{"compound": "In4AlGaSe3S3", "space_group": "#8", "method": "PBE+D3(BJ)", "mass density [g/cm3]": 5.203, "average nearest-neighbour interatomic distance [Å]": 2.544, "length of lattice vector a [Å]": 11.28, "unit-cell edge length b [Å]": 3.903, "lattice constant c [Å]": 13.77, "interaxial angle β in the conventional cell [deg]": 110.6}
{"compound": "YPt5", "space_group": "P6/mmm", "method": "DFT (PBEsol)", "mass density [g/cm3]": 16.61, "average nearest-neighbour interatomic distance [Å]": 2.721, "length of lattice vector a [Å]": 5.276, "lattice constant c [Å]": 4.415, "average bond length from Pt to its 6 closest atoms [Å]": 2.664}
{"compound": "Ca3Ag3SbPAs", "space_group": "#174", "method": "DFT (PBEsol)", "mass density [g/cm3]": 5.838, "average nearest-neighbour interatomic distance [Å]": 2.790, "length of lattice vector a [Å]": 7.158, "lattice constant c [Å]": 4.304, "average bond length from P to its 9 closest atoms [Å]": 2.882, "average bond length from Sb to its 9 closest atoms [Å]": 3.012}
{"compound": "ordered Sn0.5Ge0.5Sb", "space_group": "#164", "method": "DFT (PBE)", "mass density [g/cm3]": 6.592, "average nearest-neighbour interatomic distance [Å]": 2.978, "average bond length from Ge to its 6 closest atoms [Å]": 2.934, "average bond length from Sn to its 6 closest atoms [Å]": 3.110}
{"compound": "Na12O4BrClI2", "space_group": "#139", "method": "DFT (PBE)", "mass density [g/cm3]": 2.913, "average nearest-neighbour interatomic distance [Å]": 2.507, "length of lattice vector a [Å]": 6.588, "lattice constant c [Å]": 18.63, "average bond length from Br to its 12 closest atoms [Å]": 3.260, "average bond length from Cl to its 12 closest atoms [Å]": 3.246}
{"compound": "Hf2Ge3SiN8", "space_group": "#6", "method": "DFT (PBE)", "mass density [g/cm3]": 6.161, "average nearest-neighbour interatomic distance [Å]": 1.853, "length of lattice vector a [Å]": 8.256, "unit-cell edge length b [Å]": 3.183, "lattice constant c [Å]": 8.276, "interaxial angle β in the conventional cell [deg]": 117.6}
{"compound": "InGaSc4N6", "space_group": "Cm", "method": "DFT (PBEsol)", "mass density [g/cm3]": 4.739, "average nearest-neighbour interatomic distance [Å]": 2.073, "length of lattice vector a [Å]": 11.14, "unit-cell edge length b [Å]": 3.610, "lattice constant c [Å]": 7.818, "interaxial angle β in the conventional cell [deg]": 91.11}
{"compound": "BaSrFe4P3Br3", "space_group": "#38", "method": "DFT (PBEsol)", "mass density [g/cm3]": 5.083, "average nearest-neighbour interatomic distance [Å]": 2.449, "length of lattice vector a [Å]": 5.161, "unit-cell edge length b [Å]": 7.620, "lattice constant c [Å]": 12.97, "average bond length from Ba to its 12 closest atoms [Å]": 3.434}